| formula | case | theory | remark | result |
|---|---|---|---|---|
| wurtzite Al0.67Sc0.33N doped with 16.7% Y on the cation sites | (0001) film with εxx = εyy = +3% in the film plane, one Al24Sc16Y8N48 SQS supercell, all dipoles reversed together via the layered hexagonal structure | HSE06 on r²SCAN+rVV10 geometries | not checked against measurements | polarization reversal barrier 63.6 meV per formula unit |
| polar orthorhombic HfO2 (space group 29) with cation-site In at 6.25% and compensating O vacancies on 1.56% of the O sublattice | film orientation (001), biaxial strain 0%, one Hf30In2O63 SQS, switching path: uniform, via Pbcm, oxygen through the cation planes | r2SCAN | not checked against measurements | polarization reversal barrier 191.1 meV per formula unit; energy difference between the reversed and initial states at fixed dopant positions 11.6 meV per formula unit; spontaneous polarization Ps (half the switched charge along c) 69.3 μC cm⁻² |